Calculations on VOsP (Pnma) with r2SCAN yield a density of 11.16 g cm⁻³, an energy relative to competing phases of -7 meV atom⁻¹, a cohesive energy (E_coh) of 6.02 eV/atom and a D(EF) of 0.18 per eV per atom.
With r2SCAN, we obtain for Th3HgC (Pm-3m) a density of 11.57 g cm⁻³, a cohesive energy (E_coh) of 5.47 eV/atom and a D(EF) of 0.674 per eV per atom.
Calculations on ordered MgIn0.5Ga1.5 (Cmmm) with r2SCAN yield a density of 5.27 g cm⁻³, an energy relative to competing phases of 92 meV atom⁻¹, a cohesive energy (E_coh) of 2.44 eV/atom and a D(EF) of 0.35 per eV per atom.
With r2SCAN, we obtain for Li2C2 (Immm) a density of 1.35 g cm⁻³, an energy relative to competing phases of 11 meV atom⁻¹ and a cohesive energy (E_coh) of 4.67 eV/atom. Experimentally, it has a density of 1.3 g/cm³ (orthorhombic).
Calculations on Tc3Sb4As3 (Im-3m) with r2SCAN yield a density of 8.52 g cm⁻³, an energy relative to competing phases of 104 meV atom⁻¹, a cohesive energy (E_coh) of 3.85 eV/atom and a D(EF) of 0.49 per eV per atom.
With r2SCAN, we obtain for Ca3PbN (Pnma) a density of 4.60 g cm⁻³, an energy relative to competing phases of 17 meV atom⁻¹, a cohesive energy (E_coh) of 3.68 eV/atom and a D(EF) of 0.11 per eV per atom.
Calculations on CICl4 (I4/mmm) with r2SCAN+D4 yield a density of 2.21 g cm⁻³ and an energy relative to competing phases of 104 meV atom⁻¹.
With r2SCAN, we obtain for Mg11NiCu8Sn10 (R3m) (spin polarisation off) a density of 5.56 g cm⁻³, a cohesive energy (E_coh) of 3.08 eV/atom and a D(EF) of 0.326 per eV per atom.
With r2SCAN, we obtain for Zr3AsSe3 (P3m1) a density of 5.98 g cm⁻³, an energy relative to competing phases of 83 meV atom⁻¹, a cohesive energy (E_coh) of 5.36 eV/atom and a D(EF) of 0.64 per eV per atom.
With r2SCAN, we obtain for FeOsIr4 (P4/mmm) a density of 20.32 g cm⁻³, an energy relative to competing phases of 41 meV atom⁻¹, a cohesive energy (E_coh) of 6.92 eV/atom and a D(EF) of 0.73 per eV per atom.
Calculations on Li2V8Au3H7 (I-4m2) with PBEsol yield a density of 8.59 g cm⁻³ and a D(EF) of 0.38 per eV per atom.
With r2SCAN, we obtain for RbWSbO6 (Ima2) a density of 5.93 g cm⁻³, an energy relative to competing phases of -38 meV atom⁻¹ and a cohesive energy (E_coh) of 5.23 eV/atom.
With r2SCAN+rVV10, we obtain for Tl4Br3Cl (P4/mmm) a density of 7.60 g cm⁻³, an energy relative to competing phases of 2 meV atom⁻¹ and a cohesive energy (E_coh) of 2.91 eV/atom.
With r2SCAN, we obtain for α-AlF3 (R-3c) a density of 3.22 g cm⁻³ and an energy relative to competing phases of -3820 meV atom⁻¹. When AlF3 (R-3c) is measured, the density is 3.1 g/cm³ (trigonal).
Calculations on BrCl (Cmcm) with r2SCAN+rVV10 yield a density of 3.41 g cm⁻³ and a cohesive energy (E_coh) of 1.53 eV/atom.
With r2SCAN, we obtain for Ge2TaSe4 (P3m1) a density of 5.96 g cm⁻³, an energy relative to competing phases of 51 meV atom⁻¹, a cohesive energy (E_coh) of 4.18 eV/atom and a D(EF) of 0.29 per eV per atom.